Task: estimate the HSE result for the (0 0 1) surface of K2Pd3Te4 in Fmmm (13.5 Å thick).
Answer: computed band-gap energy 0.98 eV

Q: What does HSE give for neutral antisite Sb on the Se sublattice (Sb_Se) in Sb2SeTe2 in Pnma (40-atom supercell, referenced to the pure elements) (remark: doubtful: it includes the strain energy of another functional's geometry)?
A: The E_f is 1.55 eV.

Task: estimate the SCAN+rVV10 result for the (0 0 1) surface of MgB4 in Pnma (3.7 Å thick).
Answer: work function 4.06 eV

Task: estimate the HSE result for the (1 1 0) surface of CaZnSn in F-43m (4.7 Å thick).
Answer: work function 2.85 eV

Q: What does vdW-DF-C09 give for the (1 0 1) surface of scheelite SrWO4 (9.8 Å thick)?
A: The CBM depth below vacuum is 0.99 eV.

Q: What does PET-OMAD-S (machine-learned potential) give for the neutral Zn vacancy (V_Zn) (site 1 of 2) in SnZnO2 in P-1 (32-atom supercell, referenced to the pure elements)?
A: The E_f is 2.13 eV.

Task: estimate the HSE result for the (0 1 0) surface of SrAgVTe3 in P2_1/m (8.4 Å thick).
Answer: CBM depth below vacuum 3.98 eV

Q: What does GGA-PBEsol give for SnPtS2Te2 in Imm2?
A: The atomic volume is 25.7 A^3/atom.

Q: What does r²SCAN give for Cu on the Mg site (Cu_Mg) in MgIn2GeN4 in I-42m (1/5 substitution)?
A: The unit-cell edge length a is 4.843 Å, the lattice constant c is 9.228 Å, the mean distance between the dopant and its 4 nearest neighbours is 2.078 Å and the lattice volume change on a per-atom basis is -0.532 %.

Task: estimate the GGA-PBEsol result for Ca6Pd5Ag in Cmmm.
Answer: computed band-gap energy 0.00 eV

Task: estimate the r²SCAN result for the (0 1 0) surface of GeSiO4 in Cmmm (15.3 Å thick).
Answer: ionization potential 8.02 eV

Task: estimate the GGA-PBEsol result for the neutral Sb vacancy (V_Sb) in Zr6GeSb2 in P31m (27-atom supercell, referenced to the pure elements).
Answer: E_f 4.20 eV

Task: estimate the PET-OMAD-S (machine-learned potential) result for the (0 1 0) surface of W2B3 in Imm2 (12.3 Å thick).
Answer: surface energy γ 3.40 J/m2

Q: What does PET-OMAD-S (machine-learned potential) give for the neutral Al vacancy (V_Al) (site 1 of 3) in Ga3Al3PAs5 in Pm (24-atom supercell, referenced to the pure elements)?
A: The E_f is 3.51 eV.

Q: What does PET-OMAD-S (machine-learned potential) give for ZrHfSi2Bi2 in P4mm?
A: The atomic volume is 20.8 A^3/atom.

Task: estimate the SevenNet-l3i5 (machine-learned potential) result for the (110) surface of Fe2Co in I4/mmm (7.9 Å film).
Answer: surface energy γ 2.56 J/m2

Task: estimate the HSE result for the (1 0 0) surface of MnFe2Ni3 in P4/nmm (10.4 Å thick) (remark: doubtful: it includes the strain energy of another functional's geometry).
Answer: surface energy γ 1.50 J/m2

Task: estimate the r2SCAN+D3(BJ)+SOC result for B substituting for C (next to 2 Hf and 4 Ta) in HfTa4C5 in I4/m (1 in 15).
Answer: D(E) averaged from about 0.4 eV below to about 0.4 eV above EF 0.281 states/eV per atom

Q: What does GGA-PBEsol give for Mn4FeNi15 in P4/mmm?
A: The ΔEf is -0.09 eV/atom.

Q: What does HISS give for the (11-20) surface of Ta4GaAlC2 in P-6m2 (7.7 Å thick) (remark: doubtful: it includes the strain energy of another functional's geometry)?
A: The surface energy γ is 3.06 J/m2.

Q: What does r²SCAN give for CsRb2Ag3P2 in R-3m?
A: The atomic volume is 29.5 A^3/atom.

Q: What does GGA-PBEsol give for the (010) surface of CaYO2Cl in C2/m (3.9 Å film)?
A: The surface energy γ is 0.74 J/m2.

Task: estimate the r2SCAN-L result for Ag on the Hf site (Ag_Hf) in B1 HfN (1/27 substitution) (remark: doubtful: it includes the strain energy of another functional's geometry).
Answer: substitution energy E_sub 4.21 eV

Q: What does HISS give for the neutral Al vacancy (V_Al) in GaAlAs2 in Cm (supercell size: 40 atoms)?
A: The D(E) averaged from about 0.4 eV below to about 0.4 eV above EF is 0.327 states/eV per atom.